Simulation summary

Formula; Space group; Case; Method; Result
PdIn; -; (001)-cut slab, around 10 angstroms thick, outermost indium swapped out for cadmium; HSE06; WF 4.4 eV
Ti3VN2; Imma, no. 74; -; vdW-DF-cx; near-Fermi-level density of states (DOS, window half-width ≈ 0.4 eV) 0.599 states/eV per atom
Ta3V7Ge6; P-62m, no. 189; substitutional carbon impurity at the germanium site (C_Ge) (next to 2 Ge, 2 Ta and 7 V), substitution level 1/12; PBEsol; near-Fermi-level density of states (DOS, window half-width ≈ 0.4 eV) 0.703 states/eV per atom
HfTi3As2P2; P3m1, no. 156; (11-20) slab, 3.6 Å slab; optB88-vdW; near-Fermi-level density of states (DOS, window half-width ≈ 0.2 eV) 0.621 states/eV per atom
delafossite ScCuO2; R-3m, no. 166; (11-20) slab, 9.6 Å slab; LDA; E_vac − E_CBM 2.3 eV
Pb3SnO6; R-3; -; PBEsol; "calculated largest gap near E_F 0.856 eV; calculated gap between the highest occupied and lowest unoccupied levels 0.856 eV"
Cs2TiSb2; Ibam, no. 72; neutral vacancy on the antimony sublattice (V_Sb), periodic cell with 30 atoms; HSE06; "calculated largest gap near E_F 0.906 eV; calculated gap between the highest occupied and lowest unoccupied levels 0.906 eV; net magnetic moment of the simulation cell (spin only) 3 μB; maximum local spin moment 1.212 μB"
HfVSn2O8; Immm, no. 71; -; HISS; "speed of sound (longitudinal, polycrystalline) 7.444 km/s; isotropic aggregate V_S 4.000 km/s; Debye temperature Θ_D from the average sound velocity 590.7 K"